DFT results

Compound & Case & Method & Remark & Result \\
\hline
Ru(0001) with one hcp-bound O atom per four top-layer Ru atoms (2×2 periodicity) & C atom (bonded to 2 H, O and C) of intact adsorbed EtOH, coverage 0.99 × 10¹⁴ cm⁻² & PBEsol ΔSCF on r2SCAN+rVV10 geometries & - & C 1s binding energy (referenced to the Fermi level, calibrated to one measured line) 286.32 eV \\
Si(OEt)4 adsorbed on bare Pt(111) & adsorbed as the whole molecule, 0.94 per square nanometre & r2SCAN+rVV10 & - & deformation energy of the substrate 0.02 eV; energy cost of distorting the adsorbate from its free geometry to its adsorbed geometry 0.18 eV; adsorbate-slab interaction energy, excluding deformation energies -1.75 eV; nonlocal dispersion component of E_ads -1.02 eV \\
amorphous In-Zn oxide (In:Zn = 1:5) & Zn atom (neighbours O at 1.87, 1.91, 1.98 and 2.01 Å; nearest metal Zn at 2.77 Å; 3.29 Å from the defect) at interstitial H (charge 0; as H on metal; nearest metals Zn at 1.7 Å, Zn at 1.8 Å, Zn at 2.1 Å, Zn at 3.0 Å and Zn at 3.1 Å) & LAK on r2SCAN geometries & a learned potential made the glass; the structure isn't a minimum in HSE06; the isotropic part lacks core polarization; this form is never the stable one in HSE06 & ⁶⁷Zn isotropic hyperfine parameter A_iso -8.7 MHz; smallest-magnitude principal value of the ⁶⁷Zn hyperfine tensor -6.1 MHz; intermediate-magnitude principal component of the zinc-67 hyperfine interaction -8.9 MHz; principal ⁶⁷Zn HFCC (largest in magnitude) -11.0 MHz \\
bare C54 TiSi2(001) surface & reaction Hf(NMe2)4 → C8H23HfN4* + H* (by C-H scission; Hf(NMe2)4 = tetrakis(dimethylamido)hafnium) at a full inhibitor layer of butanethiol (bound by BuSH → C4H9S* + H*; 5.1 per nm²), less one molecule per cell,, surface cell area 1.57 nm² & r2SCAN+rVV10 & an unconfirmed saddle; the slab has a lower form & reacting C···H separation at the transition state 2.01 Å; reacting H···Si separation at the transition state 1.66 Å; reacting C···Si separation at the transition state 3.37 Å \\
beta-silicon nitride & pair made of carbon substituting for nitrogen and hydrogen at an interstitial site (C_{N}–H_{i}), charge 0, Cs symmetry, local vibrational mode: the highest of 2, mainly a stretch of C-H & PBEsol at r2SCAN's lattice & - & vibrational frequency in the harmonic approximation 2850 cm-1 \\
gas-phase reaction Mo((CH3)3CN)2Cl2 → Mo((CH3)3CN)Cl2 + (CH3)3CN & - & ωB97M(2)//PBE0-D3(BJ) & not checked against measurements; a species has a lower, rearranged form & ΔH_rxn at 298 K 462.6 kJ mol⁻¹ \\
amorphous HfO2 with 6.7 OH per nm² & reaction AlMe2(OiPr) → AlMe(OiPr)* + Me* (AlMe2(OiPr) = isopropoxodimethylaluminium), 1.19 nm² cell & HSE06-D3(BJ)//r2SCAN+rVV10 & not checked against measurements; one patch of a glass that a learned potential made & reaction energy to the adsorbed products, relative to the separated reactants -2.32 eV \\
one added water molecule (whole or as two hydroxyls) in amorphous In-Ga-Zn oxide (In:Ga:Zn = 1:2:1) & Fermi level at the conduction band minimum, against water vapour & HSE06 (relaxed in HSE06) & a learned potential made the glass; not checked against measurements, and a related check on crystals missed; without dispersion & standard deviation over sites beside voids of the formation energy (charge 0, as two hydroxyls) 0.28 eV; standard deviation over sites beside voids of the formation energy (charge 0, as a whole molecule) 0.20 eV \\
reaction HfCl(OH)2(g) + e⁻ → Hf(OH)2(g) + Cl⁻(g) & - & B2GP-PLYP-D3(BJ)//ωB97X-D3(BJ) & not checked against measurements & 0 K thermochemical threshold energy 1.61 eV \\
non-crystalline In–Ga–Zn oxide with [In]:[Ga]:[Zn] = 3:1:1 & O atom (bonded to 1 In, 1 Ga and 2 Zn; 2.57 Å from the defect) at an O vacancy holding one H (charge -1; as H on metal; the missing O was bonded to 2 In and 1 Zn; nearest metals In at 1.6 Å, In at 2.1 Å, In at 2.2 Å, Zn at 2.6 Å and Zn at 3.1 Å) & r2SCAN & not checked against measurements; a learned potential made the glass; it may ionize in a larger cell; metals trap two of the electrons, and in HSE06 such forms are almost never as stable as charge +1; without the cell's charged background, about 0.2 eV higher per unit of positive charge; with the core hole its sign may differ & initial-state O 1s binding energy relative to the average for oxygen in the defect-free film 0.18 eV; initial-state O 1s core-level shift (CLS) from the same atom's binding energy in the pristine structure 0.17 eV \\
one Cu atom on free-standing monolayer 1H-MoS2 with three empty S columns about one ring & at the transition state for passing through & r2SCAN+rVV10 & - & out-of-plane distance from the centre plane of the sheet 0.00 Å; Cu Bader charge -0.46 e; Hirshfeld magnetic moment of Cu 0.06 μB; net spin moment 1 μB; nearest-neighbour Cu–Mo distance 2.25 Å; deformation energy of the sheet 1.20 eV \\
non-crystalline In–Ga–Zn oxide with [In]:[Ga]:[Zn] = 2:2:1 & O atom (bonded to 1 In, 1 Ga and 1 Zn; to 1 In, 1 Ga and 2 Zn without the defect; 3.99 Å from the defect) at interstitial H (charge +1; as a hydroxyl; nearest metals In at 2.4 Å, In at 2.6 Å, Ga at 2.7 Å, In at 3.1 Å and In at 3.3 Å) & r2SCAN & not checked against measurements; a learned potential made the glass; includes a lasting rearrangement of the glass; without the cell's charged background, about 0.2 eV higher per unit of positive charge; with the core hole its sign may differ & initial-state O 1s binding energy relative to the average for oxygen in the defect-free film -0.12 eV; initial-state O 1s core-level shift (CLS) from the same atom's binding energy in the pristine structure 0.22 eV \\
regular In–O bond near the a-SiO2/a-InGaZnO4 interface (model 2) & 0.4 Å into the amorphous SiO2 from interface 1, total charge 0, reaction: among the atoms of In-O + H2, a step that breaks H-H and forms In-H and O-H & r2SCAN + transition-state theory with a kT/h prefactor & one path at one site in one model; a more direct path may be much lower; not checked against measurements & log10 of the forward rate constant (s⁻¹) from the ZPE-corrected barrier at 125 °C -7.0; log10 of the forward rate constant (s⁻¹) from the ZPE-corrected barrier at 400 °C 1.4 \\
the coincidence interface of Mo(110) with N-terminated WC-type TaN(0001) & matched at 15:14 surface cells, rotated by 0.4°, TaN strained by 1.4% and -0.7% & r2SCAN & not checked against measurements; an idealized interface & W_cl inside Mo (interfacial Mo layer stays attached) 5.94 J m⁻² \\
adsorbed layer of N atoms on Al/Co-terminated CoAl(110) & supercell area of 0.91 nm² & rev-vdW-DF2 & not checked against measurements; the program warned about an electronic state & average formation energy per adsorbate with respect to N2 gas, 4.4 adsorbates/nm² -0.50 eV; average formation energy per adsorbate with respect to N2 gas, 6.6 adsorbates/nm² -0.38 eV \\
gas-phase reaction [ZnMe(NMe2)]2 → 2 ZnMe(NMe2) & - & a collision-limit estimate on ωB97M-V//PBE0-D3(BJ) & not checked against measurements & upper-bound log10 k(p→∞) at 200 °C, with k in s⁻¹ 4.9; upper-bound log10 k(p→∞) at 300 °C, with k in s⁻¹ 7.3; upper-bound log10 k(p→∞) at 400 °C, with k in s⁻¹ 8.9 \\